First-principles data

HSE06 hybrid DFT predicts that a pair made of O-site C and Hf-site Lu in monoclinic hafnium oxide has a pairing energy for C_O^{+4} + Lu_Hf^{-1} ⇌ (C_O–Lu_Hf)^{+3} (energy cost of separating the pair) of 1.09 eV, a pairing energy for C_O^{+3} + Lu_Hf^{-1} ⇌ (C_O–Lu_Hf)^{+2} (energy cost of separating the pair) of 1.07 eV, a pairing energy for C_O^{+1} + Lu_Hf^{-1} ⇌ (C_O–Lu_Hf)^{0} (energy cost of separating the pair) of 0.53 eV and a pairing energy for C_O^{-2} + Lu_Hf^{-1} ⇌ (C_O–Lu_Hf)^{-3} (energy cost of separating the pair) of -0.88 eV.

HSE06 hybrid DFT predicts that a pair made of Zr-site Hf and a Zr vacancy in monoclinic zirconia (remark: Hf_Zr–v_Zr can rearrange into a lower defect; v_Zr can rearrange into a lower defect) has a pairing energy for EF = Ev + Eg/2 (energy cost of separating the pair) of 0.08 eV and a pairing energy for n-type limit, EF = Ec (energy cost of separating the pair) of 0.08 eV.

HSE06 hybrid DFT gives a pair made of O-site F and an Al vacancy in alpha-alumina (R-3c) (remark: F_O–v_Al(+3) can rearrange into a lower defect; the host may rearrange around F_O–v_Al(+3); v_Al(+2) can rearrange into a lower defect; the host may rearrange around v_Al(+2); v_Al can rearrange into a lower defect) a pairing energy for F_O^{+1} + V_Al^{+2} ⇌ (F_O–V_Al)^{+3} (energy cost of separating the pair) of 0.28 eV.

HSE06 hybrid DFT gives a pair made of Ca-site La and interstitial F in fluorite calcium fluoride a pairing energy for La_Ca^{+1} + F_i^{0} ⇌ (La_Ca–F_i)^{+1} (energy cost of separating the pair) of 0.13 eV and a pairing energy for La_Ca^{+1} + F_i^{-1} ⇌ (La_Ca–F_i)^{0} (energy cost of separating the pair) of 0.89 eV.

r2SCAN meta-GGA predicts that a pair made of Si-site Mg and Cu at an interstitial site in alpha-quartz silica (P3_221) (remark: the host may rearrange around Mg_Si–Cu_i(-3); Mg_Si–Cu_i(-3) may not be converged; Mg_Si–Cu_i can rearrange into a lower defect; the host may rearrange around Cu_i(-1)) has a pairing energy for Mg_Si^{-2} + Cu_i^{-1} ⇌ (Mg_Si–Cu_i)^{-3} (energy cost of separating the pair) of -0.41 eV.

HSE06 hybrid DFT gives Ga on Hf's site next to Y on Zr's site in HfZrO4 (Pc) (an ordered alloy) a pairing energy for EF = Ev + Eg/2 (energy cost of separating the pair) of -0.06 eV and a pairing energy for neutral defects (energy cost of separating the pair) of 1.26 eV.